Ba2SnB6S12 (0001) surface (space group #148) | DD-RSH-CAM, with the vacuum from r2SCAN | DD-RSH-CAM ionization energy (IE) of the lowest-energy facet: 5.64 eV | DD-RSH-CAM electron affinity: 2.80 eV
Mg9(CN2)7(OH)2F2 (0001) surface (space group #164) | DD-RSH-CAM, as a correction to r2SCAN+rVV10 | DD-RSH-CAM ionization energy (IE) of the lowest-energy facet: 3.99 eV | DD-RSH-CAM electron affinity: 0.83 eV
Mg10P4N13F (010) surface (space group #8) | DD-RSH-CAM, as a correction to r2SCAN+rVV10 (remark: from the mean of two faces 1.4 eV apart) | DD-RSH-CAM ionization energy (IE) of the lowest-energy facet: 5.33 eV | DD-RSH-CAM electron affinity: 0.41 eV
BaAlGeN3 (010) surface (space group #9) | DD-RSH-CAM, as a correction to r2SCAN | DD-RSH-CAM ionization energy (IE) of the lowest-energy facet: 5.09 eV | DD-RSH-CAM electron affinity: 0.44 eV